Simulation summary

crystal & space group & lab value & functional & remark & result \\
\hline
lithium aluminate & I-42d, No. 122 & - & r²SCAN & without LO-TO splitting & top zone-centre optical mode 773 1/cm \\
Ni2In-type barium fluoride & - & BaF2 (Fm-3m): refractive index 1.47 (transparent region) & HSE06+BSE & - & n(589 nm) with excitonic effects 1.715 \\